First-principles data

Formula & System & Functional & Remark & Result \\
\hline
α-cristobalite SiO2(101) surface with 4.9 single silanol groups per nm² & O atom (in C6H18N3O3Zr; bonded to O and C; accepting an H bond from O) of the adsorbed product of the step O-Zr(NMe2)3* + O3 → O-Zr(NMe2)2(NMeCH2-OOOH)* (earlier: Zr(NMe2)4 binds at O-H and loses NMe2 as HNMe2), coverage 0.61 per nm² & HSE06 ΔSCF on r2SCAN+rVV10 geometries & its lab check passed, but had no case like this; the product may have lower forms; less sure, as electrons probably drifted into a level that the hole pulls down & BE(O 1s) relative to E_vac of the surface prior to adsorption (single-line experimental calibration) 539.02 eV; O 1s binding energy shift relative to the substrate peak 1.07 eV \\
hydroxylated m-HfO2(-111) with terminal and bridging OH coverages of 2.3 and 2.3 nm⁻² & O atom (in C6H14O3V; bonded to C and V, and to Hf of the surface; one of 2 alike) of the adsorbed product of the step O-H* + VO(OiPr)3 → O-VO(OiPr)2* + iPrOH, coverage 0.76 per nm² & HSE06 ΔSCF on r2SCAN+rVV10 geometries & its lab check passed, but had no case like this; the product may have lower forms & BE(O 1s) relative to E_vac of the surface prior to adsorption (single-line experimental calibration) 536.71 eV; O 1s binding energy shift relative to the substrate peak 1.52 eV \\
hydroxylated wurtzite ZnO(0001), with 5.6 bridging OH per nm² & surface O atom (bonded to H and Zn, and to Al of the adsorbate; donating an H bond to O; 0.6 Å above the adsorbate-free surface's top heavy atom) beside reacted AlEt3 (split into C4H10Al (on O) and C2H5 (on Zn)), coverage 0.92 per nm² & r2SCAN ΔSCF on r2SCAN+rVV10 geometries & its lab check passed, but had no case like this; the slab has an unscreened polarization field; the slab's own field lowers the top's lines by roughly 0.2 eV against the substrate's; other products may be lower & BE(O 1s) relative to E_vac of the surface prior to adsorption (single-line experimental calibration) 534.60 eV; O 1s binding energy shift relative to the substrate peak 1.33 eV; initial-state component of the O 1s binding energy shift with respect to the substrate line 0.01 eV \\
a-Al2O3 between two TaN(001) contacts (4.8 extra O/nm²) & O atom (bonded to 3 Al at 1.75 to 1.80 Å; 2.6 Å from the defect's centre; 4.3 Å into the amorphous Al2O3 from the electrode's outer plane) at interstitial F (2.0 Å into the amorphous Al2O3 from the electrode's outer plane) in a stack & LAK ΔSCF on r2SCAN geometries & atoms' shifts narrowly missed their lab check; one small model of the interface; the stack has a lower, rebuilt form; the oxide's binding energies are probably too high & Fermi-level-referenced O 1s binding energy (calibrated with one measured line) 532.80 eV \\